Calculated properties

amorphous phase of InGaZnO$_{4}$ (3 K/ps quench), O atom (neighbours Ga at 1.83 Å (which has 4 O), Zn at 1.91 Å (5 O), In at 2.14 Å (5 O)), defect-free, quenched sample 1, 1 eV broadening, energy scale calibrated to ZnO's measured peak by r²SCAN with a full core hole (remark: such values missed their lab check; a learned potential made the glass) → O K-edge onset energy (σ = 0.25 Mb) 532.25 eV, centroid energy of the O K-edge absorption spectrum between 528 and 548 eV 538.66 eV, energy position E$_{max}$ of the only O K-edge XAS maximum 534.1 eV